Simulation summary

Q: What does r2SCAN, for the best-conducting or the mean polarisation give for Sn2As12P7 (P-3) (wavelength: 633, thickness: 10) (remark: above a zero of ε1 at 0.77 eV that is too damped to count)?
A: The lowest plasmon energy (best-conducting or mean polarization) is 18.82 eV.